First-principles data

compound; symmetry; case; functional; result; experiment
In₁₈Hf₃₆BN₁₈; #8; spin-unpolarized; r2SCAN meta-GGA; "ρ_calc 11.88 g/cm³; crystal binding energy relative to isolated atoms 6.10 eV per atom; total DOS at the Fermi energy 0.335 per eV per atom"; -
In₃MgSc₅; #193; -; r2SCAN meta-GGA; "ρ_calc 4.82 g/cm³; formation energy with respect to competing phases -13 meV atom⁻¹; crystal binding energy relative to isolated atoms 3.68 eV per atom; total DOS at the Fermi energy 0.62 per eV per atom"; -
Ge₃TeS₂; #156; -; vdW-DF3-opt2; "ρ_calc 5.02 g/cm³; formation energy with respect to competing phases 53 meV atom⁻¹"; -
PdGd; #221; -; r2SCAN meta-GGA; "ρ_calc 9.98 g/cm³; formation energy with respect to competing phases 49 meV atom⁻¹; crystal binding energy relative to isolated atoms 4.86 eV per atom; total DOS at the Fermi energy 0.63 per eV per atom"; -
Mo₈Sc₇LaBa₁₆O₄₈; #139; -; r2SCAN+U; "ρ_calc 6.18 g/cm³; formation energy with respect to competing phases 10 meV atom⁻¹"; -
MoSn₈Al₁₅O₃₂; #1; -; r2SCAN meta-GGA; ρ_calc 4.07 g/cm³; -
PdAu7; Fm-3m; -; r2SCAN+rVV10; "ρ_calc 18.27 g/cm³; formation energy with respect to competing phases 0 meV atom⁻¹; crystal binding energy relative to isolated atoms 3.94 eV per atom; total DOS at the Fermi energy 0.28 per eV per atom"; -
C40 TaSi₂; -; spin-unpolarized; r2SCAN meta-GGA; "ρ_calc 9.12 g/cm³; crystal binding energy relative to isolated atoms 6.20 eV per atom; total DOS at the Fermi energy 0.313 per eV per atom"; TaSi2 (C40, P6222): density 9140 kg/m³
Cu₂Y; #74; -; r2SCAN meta-GGA; "ρ_calc 6.76 g/cm³; formation energy with respect to competing phases -16 meV atom⁻¹; crystal binding energy relative to isolated atoms 4.22 eV per atom; total DOS at the Fermi energy 0.60 per eV per atom"; -
InHg₂CuS₄; #31; -; r2SCAN+rVV10; "ρ_calc 6.33 g/cm³; formation energy with respect to competing phases 21 meV atom⁻¹; crystal binding energy relative to isolated atoms 2.97 eV per atom; total DOS at the Fermi energy 0.00 per eV per atom"; -
Cr₈Sc₇BiTe₈O₄₈; #2; -; r2SCAN+U; "ρ_calc 5.52 g/cm³; formation energy with respect to competing phases 27 meV atom⁻¹"; -
Sc2GaC; P63/mmc; -; r2SCAN meta-GGA; "ρ_calc 4.13 g/cm³; formation energy with respect to competing phases 70 meV atom⁻¹; crystal binding energy relative to isolated atoms 5.25 eV per atom; total DOS at the Fermi energy 0.56 per eV per atom"; -
Bi₂SnPd₆; #107; -; r2SCAN meta-GGA; "ρ_calc 11.23 g/cm³; formation energy with respect to competing phases 23 meV atom⁻¹; crystal binding energy relative to isolated atoms 3.96 eV per atom; total DOS at the Fermi energy 0.37 per eV per atom"; -
rhombohedral perovskite AlBiO₃; -; -; r2SCAN+rVV10; "ρ_calc 8.58 g/cm³; crystal binding energy relative to isolated atoms 5.31 eV per atom"; density 8.201 g/cm³ (perovskite, from unit-cell volume)
Na₃SbSe₃; #198; -; r2SCAN+rVV10; "ρ_calc 4.00 g/cm³; formation energy with respect to competing phases -21 meV atom⁻¹; crystal binding energy relative to isolated atoms 3.03 eV per atom"; -
Mo₅Nb₂Ti₅; #12; -; r2SCAN meta-GGA; "ρ_calc 7.69 g/cm³; formation energy with respect to competing phases 10 meV atom⁻¹; crystal binding energy relative to isolated atoms 5.47 eV per atom; total DOS at the Fermi energy 0.96 per eV per atom"; -